formula; symmetry; method; E_form [eV/atom]
RbKBr2; Fm-3m; LAK; -2.08